Computed values

Formula	Space group	System	Method	Remark	Result	measured
(1 1 0)-oriented Cu₂TiMg surface	P4/mmm, No. 123	slab thickness = 8.8 Å	DFT (PBE)	doubtful	magnetization M 0.1 μ_B/atom	-
(0 1 0)-oriented ordered In₀.₅Al₀.₅Sb surface	Cm, No. 8	slab thickness = 8.6 Å	DFT (PBE)	-	average nearest-neighbour interatomic distance 2.819 angstrom; film thickness measured between the outermost atomic centers 6.407 angstrom; closest atom–atom distance 2.714 angstrom	-
SrCaHfSnO6	I-4	-	MACE-MPA-0 (machine-learned potential)	-	V/N 13 Å³/atom	-
Mo₃SSe₄Te	Cm, No. 8	nanosheet, 1-layer	PBE+D3(BJ)	-	ΔE_f -0.6 eV atom⁻¹	-
FeOsSb₃As	Pm, No. 6	-	PET-OMat-S (machine-learned potential)	-	V/N 20 Å³/atom	-
CoFeB₂	Pmn2₁, No. 31	-	DFT (PBE)	-	cell length a 2.991 angstrom; unit-cell edge length b 5.318 angstrom; c lattice constant 3.956 angstrom; mass density 7.199 g/cm3; average nearest-neighbour interatomic distance 1.959 angstrom; closest atom–atom distance 1.810 angstrom	-
(0001)-oriented α-quartz SiO₂ surface	-	slab thickness = 9.1 Å	r2SCAN meta-GGA	-	CBM depth below vacuum 4.3 eV	SiO2 (amorphous): electron affinity 0.9 eV (300 K, approximate)
CoAgCu2	P-6m2	(11-20) surface, 7.8 Å film	MACE-MPA-0 (machine-learned potential)	-	surface energy 1.0 J m-2	-
TaCu₃Se₂S₂	Cmm2, No. 35	-	DFT (PBEsol)	-	V/N 21 Å³/atom	-
(0 1 0)-oriented cementite-type Pd₃P surface	-	slab thickness = 3.7 Å	DFT (PBEsol)	-	WF 4.7 eV	-
Ru₃LaGeSi	P-6c2, No. 188	-	r2SCAN meta-GGA	-	electronic DOS in a window of about ±0.4 eV centered on the Fermi energy 0.753 states/eV per atom	-
wilkmanite (Ni3Se4)	C2/m	Cl substituting for Se (4-fold site), 1 in 16	DFT (PBEsol)	-	energy of substitution 0.1 eV	-
Rh	-	(110)-oriented film, thickness ≈ 8 Å, Ni substituted for the outermost Rh	rev-vdW-DF2	-	magnetization M 0.4 μ_B/atom	-
(1 0 0)-oriented ordered YSc₀.₅In₀.₅N₂ surface	I-4m2, No. 119	slab thickness = 4.8 Å	DFT (PBE)	-	average nearest-neighbour interatomic distance 2.235 angstrom; film thickness measured between the outermost atomic centers 2.787 angstrom; closest atom–atom distance 2.101 angstrom	-
(0 1 0)-oriented InSc₂N₃ surface	Immm, No. 71	slab thickness = 6.9 Å	DFT (PBE)	-	CBM depth below vacuum 2.9 eV	-
AuCuSn2	P-3m1	(11-20) surface, 6.5 Å film	DFT (PBEsol)	doubtful: it includes the strain energy of another functional's geometry	surface energy 0.9 J m-2	-